DFT results

monoclinic TiGa₂O₅ [C2/c], at T = 300 K / r2SCAN meta-GGA / lattice thermal conductivity (kL): 2.7 W/m-K / kL (no isotope scattering): 2.7 W/m-K / lattice thermal conductivity at a grain size of 100 nm: 2.5 W/m-K / phonon thermal diffusivity Dph: 0.89 mm²/s / anharmonic linewidth/frequency (heat-capacity-weighted, %): 5.4